DFT results

Calculations on Zr2Si2TeSe (P4mm) with PET-OMAD-S (machine-learned potential) yield an elastic stiffness constant C44 of 67.84 GPa, a Poisson's ratio νH in the Hill approximation of 0.230, a polycrystalline longitudinal elastic wave velocity vl of 4.937 km s⁻¹, a vt (polycrystal) of 2.925 km s⁻¹ and a ΘD (elastic) of 358.2 K.

Calculations on MgYScAl (F-43m) with LDA yield an elastic stiffness constant C44 of 70.70 GPa, a Poisson's ratio νH in the Hill approximation of 0.242, a polycrystalline longitudinal elastic wave velocity vl of 5.824 km s⁻¹, a vt (polycrystal) of 3.395 km s⁻¹ and a ΘD (elastic) of 403.5 K.

Calculations on Co2NbSi3 (P-4m2) with PET-OMat-S (machine-learned potential) yield an elastic stiffness constant C44 of 27.38 GPa, a Poisson's ratio νH in the Hill approximation of 0.366, a polycrystalline longitudinal elastic wave velocity vl of 6.333 km s⁻¹, a vt (polycrystal) of 2.908 km s⁻¹ and a ΘD (elastic) of 403.9 K.

With r2SCAN+rVV10, we obtain for Ga2SnSiSe2 (R3m) an elastic stiffness constant C44 of 12.98 GPa and a Poisson's ratio νH in the Hill approximation of 0.255.

With PET-MAD-S 1.6 (machine-learned potential), we obtain for CaSrBiAsO6 (R3) an elastic stiffness constant C44 of 47.14 GPa, a Poisson's ratio νH in the Hill approximation of 0.319, a polycrystalline longitudinal elastic wave velocity vl of 5.739 km s⁻¹, a vt (polycrystal) of 2.956 km s⁻¹ and a ΘD (elastic) of 415.9 K.

Calculations on WMo2S5Te (P3m1) with rVV10 yield an elastic stiffness constant C44 of 15.24 GPa and a Poisson's ratio νH in the Hill approximation of 0.238.

Calculations on LaScCuSi2 (I-4m2) with PET-MAD-S 1.6 (machine-learned potential) yield an elastic stiffness constant C44 of 41.30 GPa, a Poisson's ratio νH in the Hill approximation of 0.264, a polycrystalline longitudinal elastic wave velocity vl of 5.207 km s⁻¹, a vt (polycrystal) of 2.950 km s⁻¹ and a ΘD (elastic) of 360.3 K.

With Stillinger-Weber (force field), we obtain for Cd6S3Se2Te (P-4m2) an elastic stiffness constant C44 of 37.50 GPa, a Poisson's ratio νH in the Hill approximation of 0.254, a polycrystalline longitudinal elastic wave velocity vl of 4.259 km s⁻¹, a vt (polycrystal) of 2.447 km s⁻¹ and a ΘD (elastic) of 269.2 K.

Calculations on LiMg2GaS4 (I-42m) with SevenNet-0 (machine-learned potential) yield an elastic stiffness constant C44 of 29.70 GPa, a Poisson's ratio νH in the Hill approximation of 0.308, a polycrystalline longitudinal elastic wave velocity vl of 5.524 km s⁻¹, a vt (polycrystal) of 2.909 km s⁻¹ and a ΘD (elastic) of 346.5 K.

Calculations on Cs2AgAuTe2 (P-6m2) with GGA-PBEsol yield an elastic stiffness constant C44 of 11.74 GPa, a Poisson's ratio νH in the Hill approximation of 0.280, a polycrystalline longitudinal elastic wave velocity vl of 2.775 km s⁻¹, a vt (polycrystal) of 1.534 km s⁻¹ and a ΘD (elastic) of 154.5 K.

Calculations on Hf2NbAl (P4/mmm) with MACE-MPA-0 (machine-learned potential) yield an elastic stiffness constant C44 of 91.15 GPa, a Poisson's ratio νH in the Hill approximation of 0.316, a polycrystalline longitudinal elastic wave velocity vl of 4.519 km s⁻¹, a vt (polycrystal) of 2.345 km s⁻¹ and a ΘD (elastic) of 292.0 K.

Calculations on SrRh3Sn2 (P6mm) with PET-OMat-S (machine-learned potential) yield an elastic stiffness constant C44 of 60.56 GPa, a Poisson's ratio νH in the Hill approximation of 0.278, a polycrystalline longitudinal elastic wave velocity vl of 4.620 km s⁻¹, a vt (polycrystal) of 2.560 km s⁻¹ and a ΘD (elastic) of 308.0 K.